Calculated properties

PdAuBi [Cmcm]
functional: r2SCAN
imaginary part of the interband dielectric function at 0.5 eV: 54
imaginary part of the interband dielectric function at 0.75 eV: 48
imaginary part of the interband dielectric function at 1 eV: 46
imaginary part of the interband dielectric function at 1.25 eV: 45
imaginary part of the interband dielectric function at 1.5 eV: 38
imaginary part of the interband dielectric function at 2 eV: 30

Pt3NiO6 [Cmmm]
functional: r2SCAN+U
B/G: 2.96
longitudinal sound velocity vL: 5.41 km s⁻¹
shear-wave speed cs: 2.61 km s⁻¹
mean sound velocity vm: 2.93 km s⁻¹
Debye temperature θD: 391 K
amorphous limit of the lattice thermal conductivity: 1.2 W/(m K)

C28H26N4NiO10 [P-1]
functional: r2SCAN+rVV10 shifted to the HSE06 gap
refractive index n at 39° from [010] (λ = 589 nm): 1.65
n(589 nm) at 49° from c: 1.71
RI at 589 nm (vibration direction 34° from a): 1.92

AlRu2Y2 [C2/c]
functional: r2SCAN
real dielectric function ε1(633 nm): 2.2
imaginary permittivity ε″ at 633 nm: 23

In5Ba5Si [P-6m2]
functional: r2SCAN
reflectance at 450 nm: 51 %
reflectance at 550 nm: 53 %
reflectance at 633 nm: 54 %
reflectance at 650 nm: 54 %

CrRbS2 [R-3m]
functional: r2SCAN
conduction-band density-of-states effective mass: 1.3 mₑ
electron effective density of states (Nc) at room temperature: 3.9e+19 cm⁻³
E(next same-spin CB) − E(lowest CB): 0.58 eV
opposite-spin CB edge relative to the overall CB minimum: 0.25 eV
effective mass of holes: 2.2 mₑ
hole DOS mass mdh: 4.8 mₑ

Cu2Ni4Sr3P6 [Immm]
functional: r2SCAN
density of states at the Fermi energy: 0.50 per eV per atom

GaPtNb2 [P4/mmm]
functional: r2SCAN
imaginary part of the interband dielectric function at 0.5 eV: 106
imaginary part of the interband dielectric function at 0.75 eV: 75
imaginary part of the interband dielectric function at 1 eV: 41
imaginary part of the interband dielectric function at 1.25 eV: 28
imaginary part of the interband dielectric function at 1.5 eV: 27
imaginary part of the interband dielectric function at 2 eV: 21